Computed values

compound; symmetry; theory; remark; alloy formation enthalpy from the Cm parent compounds InGaAl2O6 and InGaSc2O6 [meV/atom]
InGaScAlO6; Cm; MACE-MPA-0 (machine-learned potential); doubtful: the cell and its end members may not have kept one structure; 13.58